First-principles data

| formula | symmetry | system | method | mean density of states in a window of roughly ±0.2 eV centred on EF [states/eV per atom] |
|---|---|---|---|---|
| VCr5 | Cmmm, No. 65 | (010)-oriented surface, 12.0 Å thick layer | vdW-DF3-opt1 | 0.798 |